Computed values

Compound; Symmetry; Theory; Result
monoclinic NbPuSr2O6; C2/m, no. 12; DFT (r2SCAN); "electron mass parallel to the b-axis 0.46 mₑ; electron effective mass at 2° from the c axis 0.51 mₑ; electron mass in a direction 2° away from the perpendicular to the b–c plane 12 mₑ"
Lu3B5O12; Pmna; DFT (r2SCAN); "effective electron mass in the a direction 0.99 mₑ; electron mass parallel to the b-axis 1.2 mₑ; conduction-band effective mass along c 1.2 mₑ"
NpOCl4; I4/m; r2SCAN+rVV10; conduction-band effective mass along c 1.3 mₑ
brucite magnesium hydroxide; -; r2SCAN+rVV10; "effective mass of conduction electrons within the a–b plane 0.44 mₑ; conduction-band effective mass along c 0.50 mₑ"
trigonal VCeI6; P-31m, no. 162; r2SCAN+U+rVV10; conduction-band effective mass along c 2.6 mₑ
Ba2SrMoO6; C2/m; DFT (r2SCAN); "electron mass parallel to the b-axis 0.79 mₑ; electron effective mass at 12° from the c axis 0.90 mₑ; electron mass in a direction 12° away from the perpendicular to the b–c plane 1.7 mₑ"
orthorhombic VAuCs2S4; Fddd, no. 70; r2SCAN+rVV10; "conduction-band effective mass along c 3.2 mₑ; effective electron mass in the a direction 4.2 mₑ; electron mass parallel to the b-axis 4.6 mₑ"
triclinic Cu4O9P2; P-1, no. 2; DFT (r2SCAN); "effective mass of electrons at an angle of 19° to the normal of the ab plane 9.6 mₑ; effective mass of electrons at an angle of 17° to [1−10] 11 mₑ; effective mass of electrons at an angle of 20° to [110] 17 mₑ"
Ba2ZrOSe3; Immm; r2SCAN+rVV10; "conduction-band effective mass along c 0.36 mₑ; electron mass parallel to the b-axis 0.52 mₑ; effective electron mass in the a direction 2.0 mₑ"
TaSb3O8; Pc; DFT (r2SCAN); "electron effective mass at 2° from the a axis 0.43 mₑ; electron mass parallel to the b-axis 0.54 mₑ; effective mass of electrons at an angle of 2° to the normal of the ab plane 1.1 mₑ"
monoclinic C11H12NO5P; P2_1, no. 4; r2SCAN+rVV10; "electron mass parallel to the b-axis 2.4 mₑ; electron effective mass at 7° from the a axis 6.0 mₑ; effective mass of electrons at an angle of 7° to the normal of the ab plane 22 mₑ"
orthorhombic BiYbGeO5; Pbca, no. 61; DFT (r2SCAN); effective electron mass in the a direction 37 mₑ
trigonal Tm2O2CN2; P-3m1, no. 164; DFT (r2SCAN); "effective mass of conduction electrons within the a–b plane 0.57 mₑ; conduction-band effective mass along c 1.2 mₑ"
wülfingite (zinc hydroxide); -; DFT (r2SCAN); "electron mass parallel to the b-axis 0.43 mₑ; effective electron mass in the a direction 0.44 mₑ; conduction-band effective mass along c 0.45 mₑ"
monoclinic ThC2O6; C2/c, no. 15; DFT (r2SCAN); "electron mass parallel to the b-axis 6.0 mₑ; electron mass in a direction 8° away from the perpendicular to the b–c plane 7.2 mₑ; electron effective mass at 8° from the c axis 12 mₑ"
trigonal CrSrKCl6; P-31c, no. 163; r2SCAN+U+rVV10; "effective mass of conduction electrons within the a–b plane 33 mₑ; conduction-band effective mass along c 35 mₑ"